Simulation summary

With OFR2, we obtain for tetragonal Sc2MgGe2 (P4/mbm) (remark: doubtful: it includes the strain energy of another functional's geometry) a formation energy from the elements of -0.75 eV per atom.
With PET-OMat-S (machine-learned potential), we obtain for Nb3Ir3Ge2Si (P-62m) a formation energy from the elements of -0.57 eV per atom.
Calculations on Cr4CN (I-4m2) with RPA@r2SCAN yield a formation energy from the elements of -0.18 eV per atom.
Calculations on Nb4Al3 (P6/mmm) with RPA@r2SCAN (remark: doubtful: it includes the strain energy of another functional's geometry) yield a formation energy from the elements of -0.29 eV per atom.
Calculations on orthorhombic Sn2PbBaO6 (Amm2) with revTPSS yield a formation energy from the elements of -1.86 eV per atom.
Calculations on BaLuLiTe3 (P21/m) with r2SCAN yield a formation energy from the elements of -1.68 eV per atom.
With MACE-MPA-0 (machine-learned potential), we obtain for trigonal NbHf3Se7Te (P3m1) (remark: doubtful: it includes the strain energy of another functional's geometry) a formation energy from the elements of -1.16 eV per atom.
With r2SCAN, we obtain for orthorhombic Sn6Pt2SrBa (Amm2) a formation energy from the elements of -0.69 eV per atom.
With PBEsol, we obtain for hexagonal ScCoY3S7 (P63) a formation energy from the elements of -1.71 eV per atom.
Calculations on tetragonal Co3Ir4V (I4/mmm) with PET-OMat-S (machine-learned potential) yield a formation energy from the elements of -0.18 eV per atom.
Calculations on tetragonal CuSrTeF (P4/nmm) with PET-MAD-S 1.6+D3(BJ) (machine-learned potential) yield a formation energy from the elements of -2.15 eV per atom.
Calculations on Ti3MoSi4 (Pm) with OFR2 (remark: doubtful: it includes the strain energy of another functional's geometry) yield a formation energy from the elements of -0.62 eV per atom.
Calculations on MgHgSn2As4 (I-4) with r2SCAN yield a formation energy from the elements of -0.23 eV per atom.
Calculations on tetragonal Sn3NiEu (I4mm) with r2SCAN (remark: doubtful: it includes the strain energy of another functional's geometry) yield a formation energy from the elements of -0.46 eV per atom.
With PET-OMAD-S (machine-learned potential), we obtain for trigonal Zn2BaAs2 (P-3m1) a formation energy from the elements of -0.63 eV per atom.
Calculations on MgHfNi4 (F-43m) with LDA yield a formation energy from the elements of -0.46 eV per atom.
With LDA, we obtain for monoclinic AuPtBa4 (C2/m) a formation energy from the elements of -0.46 eV per atom.
Calculations on tetragonal Cu4Cl2IBr (I-4) with AM05 (remark: doubtful: it includes the strain energy of another functional's geometry) yield a formation energy from the elements of -0.24 eV per atom.
Calculations on hexagonal Sn3Pd2 (P63/mmc) with rev-vdW-DF2 yield a formation energy from the elements of -0.33 eV per atom.
With MACE-MPA-0 (machine-learned potential), we obtain for tetragonal Sn4LiNaCl10 (I422) a formation energy from the elements of -1.25 eV per atom.
With PET-OMat-S (machine-learned potential), we obtain for rhombohedral In2Al5As4Bi3 (R3m) a formation energy from the elements of -0.14 eV per atom.
With HSE06, we obtain for orthorhombic Co3Al2NiPt4 (Amm2) (remark: doubtful: it includes the strain energy of another functional's geometry) a formation energy from the elements of -0.69 eV per atom.
Calculations on SrLiAs (P63/mmc) with r2SCAN yield a formation energy from the elements of -1.21 eV per atom.
With HSE06, we obtain for tetragonal CdPb3S4 (I4/mmm) (remark: doubtful: it includes the strain energy of another functional's geometry) a formation energy from the elements of -0.53 eV per atom.